Q: What does DFT (PBEsol) give for trigonal sodium aluminum molybdate in P-3m1?
A: The elastic stiffness c33 is 48.37 GPa, the elastic stiffness c44 is 20.71 GPa, the VRH Poisson's ratio is 0.269, the v_L (polycrystal) is 4.976 km/s, the shear sound speed (polycrystalline) is 2.797 km/s and the Θ_D (elastic) is 384.1 K.